DFT results

We ran DFT (r2SCAN) on V at the Mo Σ3 (111) symmetric tilt GB with [1-10] tilt axis (bcc) (substitutional at the most open Mo site, one solute per 0.69 nm²) (remark: this method missed its lab check) and found that its dopant or impurity segregation energy, bulk Mo substitutional site as zero (negative if trapped) is 0.42 eV.